DFT results

BaSrHfS4 (Cmmm) by GGA-PBEsol (remark: doubtful) => average electron effective mass 0.23 m_e
BaZn2Si (P6_3/mmc) by vdW-DF3-opt2 (remark: doubtful: it includes the strain energy of another functional's geometry) => formation energy from the elements -0.19 eV/atom
PbVNO2 (P4/mmm) by CHGNet 0.3.0 (machine-learned potential) => minimum optical phonon frequency ω_min at the Γ point (imaginary modes negative) -391.6 1/cm
Y5FeAg4 (P4/mmm) by PBEsol+DMFT => maximum long-time d-shell magnetic moment in the paramagnetic phase 1.190 μB, largest instantaneous d-shell moment m_inst 2.042 μB, quasiparticle mass enhancement 1.474